{"compound": "Ho3Zr2Sb3", "space_group": "P63/mcm", "method": "r2SCAN+rVV10", "volume [A^3/atom]": 24.5}
{"compound": "CoTe7Se8O32", "space_group": "P1", "method": "r2SCAN", "largest local moment [Bohr magnetons]": 2.02, "magnetic polarization J [T]": 0.05}
{"compound": "Nb5C2", "space_group": "C2/c", "system": "P at infinite dilution", "method": "r2SCAN", "enthalpy of solution of P substituting for C [eV]": -1.35, "solution energy of P on the C site at saturation [eV]": 1.56, "misfit volume of substitutional phosphorus on the carbon sublattice [Å³]": 10.7}
{"compound": "WO3", "space_group": "P4/nmm", "method": "r2SCAN+rVV10", "formation energy from the elements [eV atom⁻¹]": -2.31, "observed": "WO3 (monoclinic, P21/c): formation enthalpy = -842.7 kJ/mol (298 K)"}